Computed values

When SiCH6 (space group R3) is calculated with r²SCAN+D4, the density is 0.85 g/cc and the formation energy with respect to competing phases is 39 meV per atom.

We ran r²SCAN+rVV10 on Rb2ZnGeSe4 (space group I-42m) and found that its calculated minimum direct energy gap is 2.37 eV.

When Cs2CuInBr6 (space group Fm-3m, No. 225) is calculated with DFT-HSE06, the calculated VBM–CBM gap is 0.48 eV.

When Zr2NiGa8 (space group P4/mmm, No. 123) is calculated with DFT-r2SCAN, the calculated VBM–CBM gap is 0.00 eV.

We ran DFT-r2SCAN on Ca4Fe4O11 (space group Pm, No. 6) and found that its formation energy from the elements is -2.32 eV/atom.

When CoCl2 (space group I-42d) is calculated with r²SCAN+rVV10, the formation energy from the elements is -1.02 eV/atom. In the lab, CoCl2 (CdCl2 type, R-3m) shows a formation enthalpy of -313 kJ/mol.

When CoWOF6 (space group Imm2) is calculated with DFT-PBE, the formation energy from the elements is -2.25 eV/atom.

When BaTaSe3 (space group P6_3/mmc, No. 194) is calculated with DFT-PBE, the cell volume per atom is 26.8 Å³ per atom.

We ran DFT-HSE06 on LiCuB2Se4 (space group I-4, No. 82) and found that its calculated minimum direct energy gap is 2.61 eV and its density is 4.92 g/cc.

We ran DFT-r2SCAN on TaW5B2H (space group Amm2) and found that its formation energy from the elements is -0.18 eV/atom.

We ran r²SCAN+rVV10 on CsAgCd2F6 (space group Pmc2_1, No. 26) and found that its K_0 is 70 GPa.

We ran DFT-r2SCAN on FeCoIrAl (space group P4mm) and found that its cell volume per atom is 12.5 Å³ per atom.

We ran DFT-HSE06 on BaFeO2F (space group P4/mmm, No. 123) and found that its calculated minimum direct energy gap is 2.90 eV.

We ran DFT-r2SCAN on RuPS (space group P2_1/c, No. 14) and found that its cell volume per atom is 15.0 Å³ per atom.

When KFe4O7 (space group P312, No. 149) is calculated with r²SCAN+U, the formation energy from the elements is -1.65 eV/atom.

When RaPdF4 (space group Cmc2_1, No. 36) is calculated with DFT-HSE06, the calculated minimum direct energy gap is 3.73 eV.